- H interstitial in a stack of monoclinic HfO2(010) between two TiN(001) electrodes, in the electrode, 3.1 Å from interface 1, 9.4×10¹³ cm⁻²: LAK (remark: one site in one model; not checked against measurements) formation energy at the electrode's Fermi level (against H2 molecules) 2.46 eV